MoReS₄ (space group No. 8), ultrathin sheet, layer count 2 by rVV10 (remark: doubtful) => ionization energy 4.84 eV
LaTiAlGe₂ (space group No. 119), neutral aluminum antisite on the lanthanum site, simulation box of 25 atoms by r2SCAN => DOS within ~0.4 eV of EF 0.633 states/eV per atom
monoclinic wolframite scandium orthoniobate(010) slab, d_slab = 5.7 Å by LDA (remark: doubtful: it includes the strain energy of another functional's geometry) => surface energy per unit area 1.12 J m-2
Sc6Ir5Pt (space group Cmmm) by HISS => DOS within ~0.4 eV of EF 0.220 states/eV per atom
MnTe₂S₆ (space group No. 12), ultrathin sheet, layer count 2 by r2SCAN => ionization energy 5.70 eV
Ru4Co5 (space group I4/mmm) by r2SCAN => E_form 0.18 eV per atom
CuGaAl(100) slab (space group No. 129), d_slab = 4.1 Å by BEEF-vdW => electron work function 4.62 eV
Ca₂HgBr₆ (space group No. 12), ultrathin sheet, 1-layer-thick film by r2SCAN+D3(BJ)-ATM => cleaving energy 0.15 J m-2
ZnYInGeN4 (space group C2) by PBEsol => onset of the high-absorption region (α ≥ 10/μm) 2.728 eV, spectral reflectance at 589 nm 24.72 %, real refractive index (589 nm) 2.929, extinction coefficient k at 589 nm 0.355, real refractive index (193 nm) 1.956, extinction coefficient k at 193 nm 1.824
BaBi₂O₄ (space group No. 166), ultrathin sheet, 1-layer-thick film by PBEsol => ionization energy 4.49 eV
Ti₃Ir (space group No. 225), neutral boron at an interstitial site, 32-atom cell, Ir-rich growth conditions by r2SCAN+rVV10 => ΔEf 0.46 eV
NbW₅CN₅ (space group No. 6) by HSE06 => cell volume per atom 10.2 Å³ per atom
CoFe₃PtNi₃ (space group No. 8) by HISS => total magnetic moment per atom 1.76 μB/atom
MnFe9Co2 (space group P4/mmm), neutral Mn-on-Fe antisite (site 4 of 4), 24-atom cell by PBEsol => DOS within ~0.4 eV of EF 0.988 states/eV per atom, near-EF spin polarization 18.95 %, cell spin magnetic moment 47.84 μ_B, highest spin moment of any atom 2.540 μ_B
Rb2TeBr2Cl2I2 (space group C2/m) by LDA => cell volume per atom 31.5 Å³ per atom
SrGaAlSe4 (space group P4/nbm), (101) surface, 4.8 Å film by r2SCAN => surface energy per unit area 0.32 J m-2
cubic perovskite strontium titanium trioxide, tungsten substitutional on titanium, 1-in-8 replacement by r2SCAN+rVV10 (remark: doubtful: the moment doesn't fit the electron count, so bands are partly filled on this k-mesh) => cell spin magnetic moment 1.332 μ_B, highest spin moment of any atom 0.240 μ_B
In₃GaAs₄ (space group No. 8), lead substitutional on gallium (site 1 of 2), 1-in-6 replacement by r2SCAN => energy of substitution 1.02 eV
Rb₂CaBr₄(001) slab (space group No. 12), d_slab = 8.1 Å by PBEsol => E_vac − E_CBM 1.52 eV
Cs2MnSnTe4 (space group P-1), Cu substituting for Mn, 1 in 4 by r2SCAN => cell spin magnetic moment 16 μ_B, highest spin moment of any atom 4.506 μ_B
Hf3TiS5Se3 (space group Cm) by r2SCAN+D3(BJ) (remark: doubtful: it includes the strain energy of another functional's geometry) => E_form -1.67 eV per atom
digallium trisulfide (Ga₂S₃), zinc substitutional on gallium (6-fold site) in a sheet, 1-in-16 replacement by MACE-MPA-0 (machine-learned potential) => energy of substitution 0.39 eV
In₂Al (space group No. 15) by HSE06 (remark: doubtful) => DOS within ~0.4 eV of EF 0.366 states/eV per atom
Au₂Cu₄Sn₃Bi₃ (space group No. 156) by r2SCAN => DOS within ~0.4 eV of EF 0.405 states/eV per atom
Hf₂CuGa₂(100) slab (space group No. 127), d_slab = 12.7 Å by HSE06 => DOS within ~0.2 eV of EF 0.286 states/eV per atom
PtIn (space group Pm-3m) by r2SCAN-L => cell volume per atom 18.1 Å³ per atom
platinum disulphide (PtS₂) (space group No. 186), ultrathin sheet, layer count 2 by LDA (remark: doubtful) => ionization energy 5.93 eV
Nb4GaC2P (space group P-6m2), neutral P vacancy, 32-atom cell by HSE06 => DOS within ~0.4 eV of EF 0.332 states/eV per atom
KLa₂TaO₆ (space group No. 146) by HSE06 => unit cell dimension a 6.078 Å, lattice parameter c 14.47 Å
TlCNS(010) slab (space group No. 57), d_slab = 13.3 Å by r2SCAN => ionization energy 5.89 eV
Ti₅NbC₃N₃ (space group No. 156), neutral vacant nitrogen site (site 2 of 3), vs. pure elements, 48 atoms/cell by PET-MAD-S 1.6 (machine-learned potential) => ΔEf 2.32 eV
Cs₂Rh₂NiS₄, slab model of the (110) surface, thickness ≈ 8 Å, indices referred to the ordered cell, O substituted for the outermost S by BEEF-vdW => DOS within ~0.2 eV of EF 0.556 states/eV per atom, near-EF spin polarization 5.03 %, highest spin moment of any atom 0.446 μ_B